formula	system	functional	remark	result
bare W(100) slab	one impact of a neutral 8 eV He atom, incident along the normal, on a line that passes 1.46 Å from W at the top and 1.59 Å from W at the top, slab at 0 K, at the moment of the greatest force on the projectile	r²SCAN molecular dynamics	one trajectory, not a mean	force acting on the projectile 9.7 eV/Å; r$_{NN}$(projectile–W) 1.49 angstrom; height of the topmost host atom minus that of the projectile 0.12 angstrom; projectile kinetic energy 1.37 eV
bare Pt(111) slab	one impact of a neutral 4 eV Xe atom, configuration of maximum force on the projectile, approach at 45° from perpendicular, extrapolated incoming path passing two first-layer Pt atoms at 0.70 and 1.57 Å, target temperature 0 K	r²SCAN molecular dynamics	one trajectory, not a mean	force acting on the projectile 5.9 eV/Å; r$_{NN}$(projectile–Pt) 2.34 angstrom; height of the topmost host atom minus that of the projectile -1.94 angstrom; projectile kinetic energy 1.60 eV